Relaxed structures from a DFT study of these cases:
- a C vacancy with added 3 H near the interface of nitrided SiO2 on the polar faces of 4H-SiC
- a C vacancy near the interface of nitrided SiO2 on the polar faces of 4H-SiC

They can include metastable forms and reference structures, such as a clean host or a free molecule. Learned potentials proposed many of the starting structures, and made any amorphous part.

A periodic cell (C82H6N13O62Si122, charge +2, net moment 1 μB), relaxed in r2SCAN:
285
Lattice="11.0972 0 0 -0.4268 11.089 0 -0.4669 -0.38 26.8402" pbc="T T T"
C 7.986 0.705 0.532
C 2.025 2.06 0.704
C 6.332 6.512 0.738
C 3.277 7.268 0.654
C 0.223 7.931 0.656
C 10.128 2.941 0.784
N 5.007 1.38 0.911
C 1.213 5.051 0.85
N 8.384 8.785 0.877
N 5.408 9.572 0.853
N 2.454 10.257 0.93
N 10.544 10.971 0.888
N 7.093 3.612 0.96
N 4.192 4.28 0.961
N 9.245 5.826 0.998
Si 7.11 10.016 1.23
Si 1.577 0.334 1.341
Si 9.724 1.141 1.288
Si 6.683 1.905 1.332
Si 3.756 2.585 1.344
Si 5.034 7.872 1.268
Si 1.999 8.578 1.321
Si 10.048 9.3 1.279
Si 4.145 10.769 1.343
Si 0.761 3.326 1.411
Si 8.774 4.133 1.416
Si 5.837 4.771 1.425
Si 2.942 5.495 1.413
Si 8.053 7.081 1.395
Si -0.161 6.236 1.451
C 1.582 0.377 3.235
C 9.688 1.13 3.199
C 6.715 1.86 3.226
C 3.716 2.591 3.245
C 4.993 7.769 3.177
C 2 8.489 3.205
C 10.132 9.231 3.194
C 7.136 10.025 3.165
C 4.149 10.735 3.233
C 0.748 3.332 3.281
C 8.832 4.087 3.287
C 5.856 4.826 3.293
C 2.885 5.557 3.28
C -0.122 6.282 3.301
C 7.977 7.055 3.271
Si 6.703 8.301 3.85
Si 3.717 9.012 3.845
Si 8.839 10.49 3.83
Si 6.289 0.146 3.852
Si 3.291 0.874 3.87
Si 0.3 1.607 3.868
Si 8.41 2.353 3.876
Si 5.428 3.088 3.888
Si 2.455 3.823 3.902
Si 10.547 4.555 3.911
Si 7.556 5.324 3.913
Si 4.583 6.059 3.894
Si 1.59 6.773 3.883
Si 9.692 7.534 3.895
Si 0.721 9.744 3.853
C 6.3 0.142 5.745
C 3.715 9.002 5.747
C 0.729 9.729 5.749
C 8.843 10.474 5.743
C 3.298 0.874 5.763
C 0.303 1.605 5.761
C 8.422 2.347 5.772
C 5.437 3.091 5.782
C 2.453 3.829 5.79
C 10.552 4.561 5.792
C 7.56 5.32 5.797
C 4.581 6.062 5.786
C 1.585 6.771 5.767
C 9.689 7.532 5.785
C 6.695 8.281 5.762
Si 4.172 10.738 6.35
Si 1.585 0.372 6.359
Si 9.698 1.105 6.385
Si 6.72 1.86 6.401
Si 3.734 2.598 6.402
Si 0.742 3.329 6.4
Si 8.839 4.079 6.399
Si 5.855 4.822 6.416
Si 2.878 5.557 6.406
Si -0.127 6.292 6.398
Si 7.979 7.044 6.412
Si 4.994 7.782 6.409
Si 2.004 8.486 6.368
Si 10.121 9.251 6.401
Si 7.134 9.996 6.394
C 1.594 0.361 8.249
C 4.187 10.748 8.225
C 9.706 1.095 8.272
C 6.723 1.865 8.295
C 3.738 2.603 8.292
C 0.744 3.324 8.287
C 8.833 4.084 8.274
C 5.848 4.825 8.309
C 2.875 5.562 8.294
C -0.135 6.297 8.278
C 7.978 7.045 8.309
C 4.984 7.787 8.311
C 1.992 8.478 8.251
C 10.123 9.256 8.306
C 7.131 9.997 8.297
Si 2.479 10.208 8.718
Si -0.095 -0.115 8.933
Si 7.999 0.63 8.93
Si 5.018 1.375 8.918
Si 2.045 2.066 8.889
Si 10.1 2.833 8.866
Si 7.137 3.598 8.932
Si 4.145 4.332 8.947
Si 1.163 5.085 8.889
Si 9.264 5.799 8.93
Si 6.266 6.553 8.946
Si 3.273 7.286 8.945
Si 0.287 8.006 8.937
Si 8.409 8.772 8.938
Si 5.416 9.511 8.93
H 2.675 10.07 10.156
C 10.089 2.831 10.719
C 8.003 0.639 10.835
C 5.046 1.432 10.825
C 2.056 2.045 10.761
C 7.143 3.62 10.831
C 1.155 5.094 10.757
C 9.245 5.79 10.835
C 6.247 6.571 10.845
C 8.392 8.787 10.838
C -0.07 -0.111 10.853
C 4.138 4.351 10.861
C 3.234 7.32 10.871
C 0.211 7.958 10.856
C 5.357 9.528 10.851
Si 0.728 3.326 11.169
Si 8.861 4.063 11.449
Si 7.972 7.05 11.45
H 3.172 0.007 11.479
Si 9.72 1.146 11.455
Si 6.741 1.909 11.458
Si 3.715 2.622 11.48
Si 5.86 4.839 11.49
Si 2.825 5.543 11.51
Si -0.161 6.233 11.504
Si 4.954 7.779 11.514
Si 10.099 9.268 11.497
H 1.653 9.849 11.469
Si 7.114 10.017 11.475
Si 1.839 8.34 11.62
Si 4.28 10.878 11.582
Si 1.537 0.468 11.658
C 0.737 3.31 12.896
C 6.695 1.884 13.329
C 7.994 7.056 13.312
C 9.733 1.165 13.351
C 3.695 2.603 13.389
C 8.902 4.046 13.367
C 5.903 4.833 13.4
C 2.821 5.494 13.446
C 4.962 7.724 13.428
C 10.115 9.302 13.405
C 7.114 10.009 13.361
C 4.166 10.715 13.433
C -0.134 6.237 13.462
C 1.952 8.434 13.46
C 1.591 0.411 13.583
Si 2.215 3.728 13.912
Si -0.378 4.376 13.923
Si 7.661 5.328 13.942
Si 6.288 0.166 14.012
Si 0.347 1.845 13.958
Si 8.415 2.359 13.952
Si 5.433 3.132 14.017
Si 9.67 7.572 13.987
Si 6.698 8.26 13.992
Si 3.683 8.967 13.975
Si 8.811 10.549 13.972
Si 3.35 0.896 14.075
Si 4.552 5.958 14.075
Si 0.706 9.718 14.139
Si 1.558 6.692 14.154
C 0.734 3.309 15.223
H 6.702 8.256 15.471
O 8.421 2.195 15.589
O 7.948 5.445 15.553
O 3.475 8.939 15.592
O 8.572 10.74 15.603
N 6.334 0.427 15.739
O 3.663 0.987 15.687
O 4.554 5.685 15.71
N 9.499 7.764 15.693
N 5.394 3.117 15.771
N 1.631 6.765 15.912
N 0.727 9.407 15.871
Si 7.96 0.765 16.241
Si 5.089 1.485 16.344
H 0.718 3.289 16.312
Si 2.13 8.414 16.346
Si 8.983 6.304 16.459
O 10.354 5.426 16.716
Si 10.458 8.758 16.747
Si 5.015 4.507 16.761
Si 0.601 6.231 17.225
O 6.125 5.179 17.737
O 7.959 0.881 17.814
O 3.908 3.934 17.837
O 8.23 6.76 17.779
O 0.018 7.663 17.76
O 2.598 8.393 17.863
O 9.732 9.673 17.86
O 4.946 1.545 17.954
O 1.158 5.632 18.639
Si 6.878 6.353 18.556
O 5.967 7.685 18.7
O 0.303 0.624 18.823
Si 4.003 2.606 18.784
O 2.533 1.976 18.982
Si 10.016 10.464 19.242
Si 7.639 0.393 19.319
O 6.048 10.345 19.344
Si 2.484 8.841 19.401
O 2.094 10.408 19.396
Si 1.737 0.726 19.582
O 9.024 -0.222 19.837
Si 5.553 8.841 19.761
O 7.436 5.816 19.965
O 3.966 8.771 20.027
O 10.149 6.221 20.141
Si 0.689 6.364 20.053
O 1.448 7.818 20.128
O 7.412 1.744 20.17
O 4.63 2.853 20.241
O -0.365 9.787 20.568
Si 8.81 5.529 20.775
O 8.933 3.903 20.896
O 1.416 0.853 21.18
O 6.255 8.44 21.155
Si 7.929 2.717 21.371
O 1.204 5.617 21.402
Si 5.134 2.628 21.756
Si 0.214 10.657 21.833
O 6.557 3.382 21.946
O 5.416 1.074 22.148
O 8.587 6.159 22.24
O 7.575 10.445 22.18
O 8.675 1.842 22.519
Si 6.601 9.211 22.514
O 10.53 0.017 22.782
O 3.991 3.132 22.77
O 1.271 9.89 22.801
Si 8.981 0.327 23.006
Si 1.308 5.771 22.996
O 5.286 9.801 23.244
O 2.368 6.915 23.431
Si 5.269 0.235 23.522
Si 7.735 6.634 23.502
O 7.331 8.183 23.484
O 1.833 4.376 23.592
O 6.406 5.718 23.671
O -0.081 6.143 23.73
O 3.715 0.223 23.89
Si 3.193 3.661 24.054
Si 2.031 10.355 24.157
O 8.642 0.016 24.582
O 4.592 7.319 24.736
O 6.14 0.863 24.763
O 4.205 4.684 24.805
Si 5.304 5.86 24.825
O 8.645 6.556 24.825
Si 2.997 7.534 24.767
O 2.555 9.053 24.948
O 1.495 0.125 25.128
O 2.661 2.529 25.083
Si 10.13 6.049 25.071
O -0.052 2.166 25.197
O 8.26 2.38 25.344
Si 7.6 0.871 25.489
O 9.985 4.476 25.458
Si 1.423 1.651 25.663
Si 9.731 2.913 25.799
O 2.522 6.692 26.114
O -0.265 7.161 26.107
O 6.145 5.868 26.209
H 0.791 4.672 26.6

A periodic cell (C82H6N13O62Si122, charge +2, net moment 1 μB), relaxed in r2SCAN:
285
Lattice="11.0972 0 0 -0.4268 11.089 0 -0.4669 -0.38 26.8402" pbc="T T T"
C 7.987 0.705 0.531
C 2.026 2.061 0.705
C 6.336 6.512 0.738
C 3.28 7.27 0.657
C 0.224 7.934 0.658
C 10.13 2.942 0.784
N 5.008 1.381 0.912
C 1.216 5.054 0.852
N 8.386 8.786 0.877
N 5.411 9.571 0.853
N 2.456 10.257 0.932
N 10.546 10.972 0.888
N 7.097 3.612 0.962
N 4.194 4.282 0.964
N 9.25 5.827 1.001
Si 7.112 10.016 1.23
Si 1.578 0.334 1.341
Si 9.725 1.141 1.286
Si 6.685 1.905 1.332
Si 3.757 2.586 1.344
Si 5.037 7.87 1.267
Si 2.002 8.576 1.32
Si 10.051 9.3 1.278
Si 4.147 10.768 1.343
Si 0.764 3.329 1.409
Si 8.778 4.134 1.417
Si 5.841 4.771 1.426
Si 2.944 5.498 1.417
Si 8.057 7.081 1.395
Si -0.156 6.239 1.455
C 1.582 0.379 3.235
C 9.686 1.133 3.195
C 6.715 1.86 3.227
C 3.717 2.592 3.246
C 4.997 7.768 3.177
C 2.003 8.491 3.207
C 10.135 9.232 3.194
C 7.138 10.025 3.165
C 4.152 10.734 3.233
C 0.749 3.337 3.279
C 8.835 4.088 3.289
C 5.859 4.825 3.295
C 2.886 5.559 3.285
C -0.116 6.286 3.307
C 7.981 7.055 3.271
Si 6.707 8.3 3.848
Si 3.721 9.01 3.845
Si 8.843 10.491 3.828
Si 6.291 0.145 3.852
Si 3.293 0.873 3.87
Si 0.297 1.612 3.86
Si 8.409 2.356 3.876
Si 5.428 3.087 3.889
Si 2.456 3.824 3.904
Si 10.55 4.559 3.914
Si 7.559 5.325 3.913
Si 4.586 6.058 3.894
Si 1.595 6.779 3.893
Si 9.695 7.536 3.897
Si 0.725 9.743 3.853
C 6.302 0.139 5.747
C 0.293 1.617 5.746
C 3.723 8.998 5.748
C 0.734 9.731 5.75
C 8.849 10.477 5.739
C 3.298 0.87 5.764
C 8.415 2.352 5.774
C 5.434 3.088 5.784
C 2.452 3.829 5.793
C 10.554 4.57 5.799
C 7.56 5.321 5.797
C 4.585 6.059 5.786
C 1.594 6.783 5.785
C 9.694 7.535 5.787
C 6.701 8.279 5.76
Si 1.57 0.385 6.34
Si 9.693 1.111 6.379
Si 6.713 1.857 6.404
Si 3.731 2.592 6.405
Si 0.74 3.333 6.402
Si 8.838 4.082 6.402
Si 5.856 4.817 6.416
Si 2.883 5.556 6.41
Si -0.12 6.301 6.407
Si 7.985 7.043 6.412
Si 5.003 7.776 6.406
Si 2.019 8.502 6.386
Si 10.127 9.254 6.4
Si 7.143 9.994 6.389
Si 4.175 10.729 6.352
C 1.557 0.386 8.203
C 4.191 10.725 8.232
C 9.69 1.107 8.264
C 6.708 1.857 8.303
C 3.73 2.587 8.298
C 0.739 3.333 8.293
C 8.83 4.089 8.279
C 5.849 4.812 8.309
C 2.884 5.558 8.296
C -0.119 6.315 8.292
C 7.988 7.041 8.309
C 5.003 7.77 8.307
C 2.024 8.51 8.297
C 10.134 9.261 8.304
C 7.145 9.99 8.289
Si 2.453 10.28 8.72
Si -0.118 -0.099 8.924
Si 7.989 0.625 8.928
Si 5.001 1.344 8.925
Si 2.027 2.061 8.887
Si 10.093 2.838 8.867
Si 7.134 3.585 8.935
Si 1.171 5.088 8.894
Si 9.278 5.804 8.933
Si 6.282 6.533 8.944
Si 0.316 8.032 8.947
Si 8.428 8.765 8.938
Si 5.444 9.485 8.924
Si 4.148 4.312 8.951
Si 3.3 7.276 8.953
H 2.479 10.554 10.148
C 10.078 2.836 10.72
C -0.179 -0.079 10.841
C 7.969 0.626 10.831
C 4.958 1.293 10.839
C 2.03 2.006 10.771
C 7.131 3.575 10.833
C 1.173 5.089 10.761
C 9.287 5.802 10.839
C 6.289 6.517 10.844
C 8.447 8.76 10.837
C 5.492 9.441 10.836
C 4.146 4.286 10.866
C 3.299 7.245 10.87
C 0.332 8.047 10.867
Si 0.718 3.32 11.175
Si 9.662 1.16 11.449
H 3.146 9.627 11.4
Si 6.69 1.853 11.458
Si 3.689 2.555 11.49
Si 8.862 4.062 11.451
Si 5.865 4.798 11.493
Si 2.851 5.501 11.512
Si -0.106 6.267 11.509
Si 8.001 7.037 11.451
Si 5.018 7.719 11.511
Si 10.129 9.284 11.498
Si 7.172 9.984 11.47
Si 2.007 8.369 11.624
H 1.617 10.213 11.553
Si 4.328 10.66 11.568
Si 1.39 0.468 11.672
C 0.728 3.316 12.903
C 6.677 1.877 13.325
C 8.005 7.054 13.314
C 9.712 1.177 13.351
C 3.682 2.598 13.395
C 8.898 4.051 13.367
C 5.904 4.821 13.403
C 2.828 5.493 13.447
C 4.979 7.714 13.431
C 10.123 9.314 13.407
C 7.12 10.005 13.359
C 4.15 10.703 13.418
C -0.121 6.256 13.456
C 1.976 8.468 13.455
C 1.548 0.448 13.617
Si 8.397 2.364 13.95
Si 2.206 3.731 13.919
Si -0.382 4.394 13.921
Si 7.66 5.329 13.945
Si 6.279 0.163 14.001
Si 0.324 1.867 13.983
Si 5.42 3.123 14.019
Si 9.679 7.583 13.985
Si 6.712 8.257 13.996
Si 3.704 8.962 13.995
Si 8.81 10.558 13.974
Si 3.328 0.893 14.062
Si 4.559 5.95 14.079
Si 1.568 6.704 14.146
Si 0.709 9.741 14.145
C 0.715 3.341 15.231
H 6.716 8.255 15.475
O 8.393 2.2 15.586
O 7.948 5.452 15.555
O 3.501 8.919 15.61
O 8.571 10.749 15.605
N 6.322 0.413 15.731
O 3.655 0.962 15.675
O 4.557 5.677 15.713
N 9.506 7.773 15.692
N 5.381 3.104 15.772
N 1.635 6.771 15.905
N 0.743 9.408 15.872
Si 7.945 0.764 16.237
Si 5.074 1.469 16.338
H 0.696 3.333 16.319
Si 2.142 8.412 16.352
Si 8.98 6.316 16.46
O 10.35 5.437 16.72
Si -0.627 8.764 16.746
Si 5.016 4.497 16.763
Si 0.603 6.235 17.221
O 6.128 5.172 17.735
O 7.939 0.879 17.81
O 3.91 3.929 17.842
O 8.219 6.777 17.774
O 0.026 7.668 17.759
O 4.929 1.529 17.948
O 2.603 8.384 17.871
O 9.743 9.681 17.856
O 1.161 5.634 18.634
Si 6.872 6.352 18.555
O 5.951 7.676 18.706
O 0.292 0.635 18.834
Si 3.999 2.597 18.783
O 2.526 1.977 18.983
Si 10.012 10.467 19.244
Si 7.629 0.388 19.316
O 6.037 10.341 19.344
Si 2.479 8.841 19.405
O 2.081 10.406 19.387
Si 1.73 0.727 19.584
O 9.013 -0.234 19.827
Si 5.544 8.837 19.765
O 7.439 5.815 19.96
O 3.957 8.776 20.039
O 10.149 6.215 20.136
Si 0.689 6.361 20.052
O 1.441 7.818 20.131
O 7.41 1.739 20.168
O 4.631 2.838 20.238
O -0.371 9.79 20.57
Si 8.811 5.525 20.772
O 8.93 3.899 20.891
O 1.421 0.849 21.185
O 6.25 8.439 21.157
Si 7.926 2.714 21.368
O 1.204 5.615 21.4
Si 5.133 2.622 21.755
Si 0.213 10.656 21.837
O 6.555 3.38 21.942
O 5.419 1.07 22.15
O 8.588 6.155 22.237
O 7.579 10.441 22.176
O 8.672 1.84 22.517
Si 6.604 9.209 22.515
O 10.53 0.022 22.785
O 3.989 3.127 22.767
O 1.267 9.885 22.804
Si 8.979 0.326 23.006
Si 1.309 5.769 22.996
O 5.294 9.8 23.251
O 2.371 6.912 23.431
Si 5.271 0.233 23.526
Si 7.738 6.63 23.5
O 7.337 8.18 23.481
O 1.833 4.373 23.589
O 6.409 5.716 23.67
O -0.079 6.143 23.73
O 3.715 0.218 23.888
Si 3.194 3.659 24.052
Si 2.031 10.351 24.159
O 8.637 0.015 24.58
O 4.594 7.316 24.734
O 6.138 0.867 24.767
O 4.208 4.681 24.801
Si 5.307 5.858 24.825
O 8.647 6.553 24.824
Si 2.999 7.529 24.769
O 2.557 9.049 24.948
O 1.498 0.123 25.13
O 2.663 2.527 25.082
Si 10.133 6.049 25.072
O -0.051 2.164 25.196
O 8.262 2.379 25.343
Si 7.599 0.872 25.49
O 9.989 4.476 25.458
Si 1.425 1.65 25.663
Si 9.734 2.913 25.799
O 2.526 6.69 26.115
O -0.264 7.159 26.109
O 6.148 5.864 26.209
H 0.796 4.678 26.601

A periodic cell (C82H6N13O62Si122, charge +1), relaxed in r2SCAN:
285
Lattice="11.0972 0 0 -0.4268 11.089 0 -0.4669 -0.38 26.8402" pbc="T T T"
C 7.986 0.703 0.536
C 2.026 2.06 0.706
C 6.343 6.516 0.747
C 3.287 7.288 0.684
C 0.209 7.949 0.677
C 10.13 2.94 0.788
N 5.007 1.379 0.912
C 1.216 5.058 0.854
N 8.376 8.785 0.875
N 5.408 9.566 0.854
N 2.451 10.25 0.931
N 10.543 10.971 0.888
N 7.096 3.611 0.962
N 4.196 4.285 0.963
N 9.25 5.824 0.999
Si 7.106 10.007 1.236
Si 1.576 0.325 1.344
Si 9.729 1.136 1.294
Si 6.683 1.905 1.335
Si 3.759 2.59 1.345
Si 5.03 7.852 1.262
Si 1.994 8.551 1.316
Si 10.046 9.288 1.28
Si 4.141 10.759 1.342
Si 0.764 3.333 1.413
Si 8.777 4.136 1.418
Si 5.843 4.778 1.424
Si 2.947 5.514 1.411
Si 8.05 7.077 1.392
Si -0.158 6.25 1.452
C 1.578 0.378 3.237
C 9.685 1.133 3.203
C 6.713 1.861 3.229
C 3.716 2.594 3.246
C 4.997 7.772 3.185
C 1.993 8.495 3.216
C 10.125 9.238 3.199
C 7.134 10.026 3.17
C 4.147 10.734 3.233
C 0.747 3.335 3.283
C 8.832 4.088 3.291
C 5.857 4.829 3.296
C 2.885 5.561 3.283
C -0.121 6.285 3.306
C 7.981 7.057 3.272
Si 6.287 0.143 3.848
Si 6.7 8.298 3.845
Si 3.713 9.004 3.837
Si 8.84 10.486 3.831
Si 3.289 0.872 3.865
Si 0.3 1.606 3.866
Si 8.411 2.353 3.875
Si 5.428 3.09 3.885
Si 2.456 3.828 3.899
Si 10.548 4.559 3.909
Si 7.558 5.329 3.911
Si 4.584 6.063 3.892
Si 1.591 6.779 3.883
Si 9.691 7.538 3.893
Si 0.721 9.738 3.85
C 6.298 0.144 5.746
C 3.713 9.004 5.749
C 8.841 10.478 5.748
C 3.295 0.877 5.763
C 0.301 1.609 5.763
C 8.42 2.351 5.775
C 5.435 3.094 5.783
C 2.45 3.833 5.791
C 10.55 4.565 5.795
C 7.559 5.324 5.799
C 4.58 6.065 5.789
C 1.584 6.775 5.772
C 9.689 7.535 5.788
C 6.695 8.284 5.764
C 0.726 9.734 5.753
Si 4.169 10.74 6.342
Si 1.581 0.374 6.355
Si 9.695 1.108 6.382
Si 6.716 1.862 6.395
Si 3.73 2.6 6.397
Si 0.739 3.333 6.396
Si 8.836 4.083 6.395
Si 5.853 4.826 6.411
Si 2.875 5.562 6.402
Si -0.129 6.298 6.394
Si 7.978 7.05 6.408
Si 4.992 7.788 6.402
Si 2.001 8.493 6.363
Si 10.119 9.257 6.397
Si 7.133 10 6.388
C 4.185 10.751 8.223
C 1.592 0.365 8.251
C 9.704 1.099 8.274
C 6.72 1.868 8.295
C 3.736 2.606 8.292
C 0.742 3.328 8.29
C 8.831 4.087 8.275
C 5.846 4.828 8.31
C 2.873 5.565 8.295
C -0.136 6.3 8.28
C 7.976 7.048 8.311
C 4.982 7.789 8.312
C 1.99 8.483 8.254
C 10.12 9.259 8.309
C 7.128 10 8.298
Si 2.479 10.213 8.716
Si -0.097 -0.111 8.929
Si 7.996 0.633 8.925
Si 5.014 1.378 8.911
Si 2.041 2.07 8.884
Si 10.096 2.836 8.863
Si 7.134 3.601 8.928
Si 4.142 4.335 8.942
Si 1.159 5.089 8.886
Si 9.261 5.803 8.925
Si 6.263 6.557 8.941
Si 3.271 7.29 8.94
Si 0.284 8.01 8.933
Si 8.407 8.776 8.934
Si 5.414 9.514 8.923
H 2.69 10.083 10.156
C 10.085 2.834 10.72
C 7.999 0.642 10.835
C 5.041 1.433 10.824
C 2.051 2.05 10.761
C 7.139 3.622 10.831
C 1.151 5.097 10.758
C 9.24 5.793 10.835
C 6.244 6.574 10.845
C 8.387 8.79 10.838
C 5.353 9.53 10.849
C -0.073 -0.108 10.853
C 4.134 4.354 10.861
C 3.231 7.322 10.87
C 0.206 7.96 10.857
Si 0.724 3.33 11.166
Si 8.857 4.065 11.445
Si 7.968 7.052 11.446
H 3.161 0.016 11.489
Si 9.716 1.148 11.451
Si 6.736 1.911 11.453
Si 3.711 2.625 11.475
Si 5.857 4.842 11.486
Si 2.821 5.546 11.505
Si -0.165 6.235 11.499
Si 4.95 7.781 11.509
Si 10.095 9.27 11.493
H 1.654 9.848 11.462
Si 7.109 10.02 11.47
Si 1.835 8.342 11.615
Si 4.273 10.878 11.574
Si 1.533 0.473 11.653
C 0.731 3.313 12.895
C 6.69 1.886 13.328
C 7.989 7.058 13.312
C 9.727 1.168 13.351
C 3.69 2.606 13.388
C 8.897 4.048 13.366
C 5.898 4.835 13.399
C 2.816 5.497 13.445
C 4.957 7.726 13.427
C 10.11 9.305 13.405
C 7.109 10.011 13.359
C 4.159 10.716 13.429
C -0.139 6.239 13.462
C 1.947 8.436 13.459
C 1.585 0.414 13.582
Si 8.409 2.361 13.949
Si 2.211 3.731 13.909
Si -0.384 4.378 13.92
Si 7.656 5.33 13.939
Si 6.282 0.167 14.006
Si 0.342 1.848 13.955
Si 5.428 3.134 14.012
Si 9.666 7.574 13.983
Si 6.693 8.262 13.988
Si 3.679 8.969 13.971
Si 8.806 10.551 13.968
Si 3.345 0.898 14.07
Si 4.547 5.961 14.071
Si 0.702 9.721 14.135
Si 1.552 6.694 14.151
C 0.729 3.312 15.222
H 6.699 8.259 15.468
O 8.414 2.197 15.587
O 7.944 5.448 15.552
O 3.471 8.94 15.59
O 8.566 10.742 15.601
N 6.327 0.428 15.736
O 3.657 0.988 15.684
O 4.546 5.687 15.708
N 9.497 7.767 15.691
N 5.389 3.118 15.768
N 1.624 6.767 15.912
N 0.725 9.41 15.869
Si 7.952 0.766 16.236
Si 5.083 1.486 16.339
H 0.713 3.292 16.311
Si 2.125 8.415 16.342
Si 8.977 6.31 16.457
O 10.346 5.43 16.724
Si 10.456 8.761 16.744
Si 5.008 4.508 16.755
Si 0.595 6.235 17.227
O 6.119 5.182 17.731
O 7.95 0.881 17.81
O 3.904 3.935 17.836
O 8.218 6.772 17.773
O 0.013 7.668 17.76
O 4.939 1.545 17.949
O 2.594 8.393 17.861
O 9.732 9.679 17.858
O 1.153 5.637 18.641
Si 6.869 6.355 18.551
O 5.954 7.684 18.701
O 0.293 0.633 18.822
Si 3.998 2.606 18.78
O 2.526 1.978 18.973
Si 10.011 10.469 19.241
Si 7.63 0.394 19.314
O 6.04 10.346 19.338
Si 2.475 8.844 19.397
O 2.083 10.411 19.384
Si 1.729 0.73 19.578
O 9.015 -0.225 19.829
Si 5.544 8.842 19.762
O 7.431 5.811 19.954
O 3.956 8.778 20.024
O 10.139 6.22 20.134
Si 0.681 6.366 20.059
O 1.437 7.823 20.123
O 7.406 1.746 20.162
O 4.623 2.846 20.237
O -0.37 9.796 20.567
Si 8.802 5.527 20.773
O 8.926 3.9 20.888
O 1.415 0.858 21.175
O 6.248 8.443 21.153
Si 7.919 2.717 21.368
O 1.193 5.627 21.407
Si 5.125 2.63 21.758
Si 0.212 10.665 21.836
O 6.548 3.389 21.934
O 5.423 1.079 22.149
O 8.571 6.159 22.23
O 7.583 10.435 22.171
O 8.66 1.838 22.513
Si 6.602 9.208 22.516
O 10.525 0.033 22.777
O 3.976 3.129 22.762
O 1.268 9.897 22.797
Si 8.973 0.326 23.009
Si 1.292 5.777 23.009
O 5.291 9.808 23.24
O 2.35 6.921 23.438
Si 5.271 0.239 23.526
Si 7.722 6.621 23.503
O 7.329 8.175 23.478
O 1.823 4.375 23.582
O 6.391 5.711 23.66
O -0.104 6.136 23.728
O 3.712 0.23 23.873
Si 3.183 3.664 24.052
Si 2.035 10.355 24.157
O 8.629 0.009 24.577
O 4.59 7.32 24.705
O 6.14 0.866 24.765
O 4.2 4.68 24.793
Si 5.296 5.862 24.827
O 8.628 6.533 24.82
Si 2.992 7.524 24.785
O 2.573 9.058 24.934
O 1.498 0.126 25.122
O 2.654 2.527 25.076
Si 10.121 6.052 25.088
O -0.056 2.158 25.198
O 8.264 2.37 25.342
Si 7.599 0.867 25.502
O 9.983 4.469 25.454
Si 1.42 1.649 25.67
Si 9.732 2.911 25.806
O 2.519 6.698 26.111
O -0.287 7.145 26.111
O 6.141 5.86 26.201
H 0.793 4.685 26.604
